Simulation summary

compound & symmetry & system & functional & remark & result \\
\hline
alpha-quartz GeO2 & P3121 & N on O's site next to P on Ge's site, charge 0, atom: P with 1 N at 1.54 Å and 3 O at 1.58 to 1.59 Å, part of the defect & PBEsol ΔSCF on r2SCAN geometries & such values missed their lab check, which had only other elements & ΔE$_{B}$(P 2p) relative to P_Ge (q = +1) -1.95 eV \\
indium phosphide & - & P on the In site adjacent to a Sn-on-In substitution, charge +1, atom: P with 3 P at 2.24 Å, part of the defect & PBEsol ΔSCF on r2SCAN geometries & such values missed their lab check, which had only other elements; one k-point can split like atoms by about 0.3 eV & P 2p core-level binding energy shift from the defect-free crystal 1.70 eV \\